Simulation summary

A surface Hf atom (bonded to 6 O, and to Cl of the adsorbate; 1.1 Å below the adsorbate-free surface's top heavy atom; one of 2 alike) beside intact adsorbed HfCl4 on hydroxylated m-HfO2(001) at a bridging OH coverage of 7.6 nm⁻² (adsorbed at a surface density of 0.95 × 10¹⁴ per cm²) was studied in HSE06 ΔSCF on r2SCAN+rVV10 geometries (remark: its lab check passed, but had no case like this; partly dissociated, with a bond stretched by over 18%; its calibration, in a metal, may not carry over; less sure for a transition metal in a compound), where its BE(Hf 4f7/2) relative to E_vac of the surface prior to adsorption (single-line experimental calibration) equals 21.34 eV.